Calculated properties

## a-SiO2 (4.1 OH/nm²), reaction Mo(CO)6 → Mo(CO)5* + CO, lateral cell area: 1.45 nm²
r2SCAN+rVV10 results
remark: this method missed its lab check on barriers; one patch of a glass that a learned potential made; the slab has a lower form
transition-state energy relative to the adsorbed state: 1.13 eV
TS energy relative to separated reactants: 0.37 eV

## H-terminated Si(100)-(2×1) with one H per dimer atom, reaction Si-H* + SiHCl3 → Si-SiHCl2* + HCl (ligand exchange on a hydrogen-ended surface), 1.18 nm² slab cell
HSE06-D3(BJ)//r2SCAN+rVV10 results
remark: not checked against measurements
forward reaction barrier from the adsorbed state: 1.87 eV
transition state energy with respect to the isolated reactants: 1.45 eV
reverse reaction barrier relative to the adsorbed product state: 1.30 eV
maximum uphill energy along the full pathway through desorption, from any state to any later one: 1.87 eV